- Zn_4 on ML 1T-PtSe₂, lowest-energy isomer identified, without surface reaction: PBEsol (remark: the same calculation in r2SCAN+rVV10 missed its lab check; the flat form isn't level) average adatom–adatom binding energy per atom of the cluster, isolated-adatom reference (positive = attractive) 0.26 eV, E_detach (one atom to an isolated adatom) 0.50 eV, energy per atom above the bulk-metal reference 0.96 eV, Eb/n relative to isolated gas-phase atoms (positive = bound) 0.62 eV, ΔE of fission into supported clusters of size 2 and 2 0.58 eV